Computed values

Formula & Space group & Case & Method & Remark & Result \\
\hline
1T-titanium disulphide & P-3m1 & - & DFT-r2SCAN & doubtful: the average over energy may be far from the value at the Fermi level itself, and can even change the other way & electronic density of states near the Fermi level (within about 0.4 eV) 0.114 states/eV per atom \\
Y2ClF & R3m & (11-20) surface, 5.5 Å film & DFT (LDA) & - & valence band maximum below the vacuum level 2.41 eV \\
CuTe$_2$Cl & P2$_1$/c & 2D sheet, 1 layer & PBE+D3(BJ) & - & directionally averaged hole effective mass (harmonic mean) 0.783 m_e \\
eta2-AlCu & C2/m & (100) surface plane, 15.9 Å film & DFT-PBE & - & work function 4.00 eV \\
K₂ReICl₅ & I4mm, #107 & - & RPBE & - & highest spin magnetic moment among all atomic sites 2.235 μB \\
MgZrN$_2$ & R-3m & (11-20) surface plane, 9.7 Å film & DFT-PBE & - & surface energy 2.31 J/m² \\
MgHg$_2$N$_2$ & P-3m1 & - & DFT-r2SCAN & - & a-axis length 3.394 Å; c 7.125 Å \\
Mg3Sn & P63/mmc & (0001) surface, 12.9 Å film & DFT-r2SCAN & doubtful & electronic density of states near the Fermi level (within about 0.2 eV) 0.379 states/eV per atom \\
HfSnS4 & C2/m & sheet, 2 layers & DFT (LDA) & - & valence band maximum below the vacuum level 6.67 eV \\
thallium arsenic selenide & R3m & neutral missing As atom (v$_{As}$), 28-atom cell, from the pure elements & PET-MAD-S 1.6 (machine-learned potential) & - & formation energy E$_f$ 1.37 eV \\
Hf$_2$TiS$_6$ & C2/m & 2D sheet, 1 layer & PBE+D3(BJ) & - & electron affinity 5.56 eV \\
AlBN2 & P-4m2 & neutral N vacancy, 32-atom cell & DFT-PBE & - & mean radial displacement of the defect's first coordination shell (positive outward) 0.022 Å; displacement d$_{max}$ of the most displaced host atom 0.271 Å \\
HgZnSeTe & P3m1 & - & PET-OMAD-S (machine-learned potential) & - & formation energy -0.33 eV atom⁻¹ \\
D03 Fe$_3$Co & Fm-3m & (110) surface plane, 8.0 Å film & DFT-PBE & - & work function 4.80 eV \\
GeSiO$_4$ & P2$_1$ & - & HSE06@PBE & - & theoretical bandgap 5.92 eV \\
Hf$_3$S$_3$Te$_2$Se & C2/m & - & PBE+D3(BJ) & - & average distance between Se and its 3 nearest neighbours 2.647 Å; average distance between Te and its 3 nearest neighbours 2.850 Å \\